Q: What does r²SCAN give for hexagonal Hf6FeAl2 (space group P-62m, No. 189)?
A: The largest spin moment within a sphere is 1.27 μB.